Simulation summary

At the LDA level, SnSe2 (R-3m) shows a median of the optical transition energies of 3.889 eV.

According to vdW-DF2, monoclinic C2FeN2SSe (Cm) (remark: not the ground state; doubtful: the cell isn't fully relaxed) has a magnetic moment per atom of 0.57 μB per atom.

According to r2SCAN, orthorhombic francium palladium selenide FrPdSe2 (Cmcm) has an electronic DOS in a window of about ±0.2 eV centered on the Fermi energy of 0.850 states/eV per atom.

According to PBEsol, rhombohedral magnesium zinc indium oxide MgZn2In2O6 (R3m) (+2% biaxial strain in the (11-20) plane) has an elastic strain energy of 5.614 meV atom⁻¹ and a mean biaxial stress (tension positive) of 3.571 GPa.

According to r2SCAN, orthorhombic strontium scandium oxide SrSc2O4 (Ama2) (+1% biaxial strain in the (010) plane) has a lowest optical phonon frequency at Γ (imaginary shown as negative) of -46.36 1/cm, a mean clamped-ion dielectric constant of 3.249 and a long-wavelength refractive index n_∞ averaged over polarisation directions of 1.803.

At the PET-OMat-S (machine-learned potential) level, BaSnV2O8 (P-3m1) shows a modulus of rigidity (Hill average) of 22.98 GPa, a VRH Young's modulus of 61.49 GPa, an elastic modulus C11 of 122.7 GPa, an elastic modulus C12 of 60.52 GPa, an elastic modulus C13 of 35.90 GPa and an elastic modulus C33 of 81.50 GPa.

According to r²SCAN+D3(BJ), orthorhombic strontium hafnium selenide Sr2HfSe4 (Pbam) has a calculated min. direct gap of 1.418 eV.

At the HSE12 level, orthorhombic manganese iron silicide MnFeSi8 (Cmmm) shows a magnetic moment per atom of 0.25 μB per atom.

According to HSE06, tetragonal intermetallic MgPtGa3 (I4mm) has a V/N of 17.9 A^3/atom.

According to r2SCAN, monoclinic magnesium hafnium titanium nitride Mg2HfTiN4 (P2/m) has a V/N of 10.5 A^3/atom.

According to r²SCAN-L, HgZn3S2Se2 (Cmm2) has an effective mass of electrons of 0.11 m₀.

At the EAM (force field) level, Ti2AgAl3 (Cmmm) (-1.5% biaxial strain in the (010) plane) (remark: doubtful: it relaxed to a cell whose proportions differ from the given one's by over 8%) shows an elastic strain energy of 1.387 meV atom⁻¹ and a mean biaxial stress (tension positive) of -0.881 GPa.